DFT results

thermal ALD of Ru on Ru(0001) from Ru(MeCp)2, then chd, doses: 10 Pa for 2 s then 100 Pa for 10 s, with 5 s purges, chd: 1,3-cyclohexadiene; a mean-field microkinetic model on RPBE//rev-vdW-DF2 (worse than guessing on published processes) (remark: this model missed its lab check; the model has no sink for the precursor's carbon, so any that stays limits growth; no growth of Ru; that may be false, as this functional puts deposition too far uphill); net growth per cycle (GPC) of Ru at 100 °C: 0.00 atoms/nm²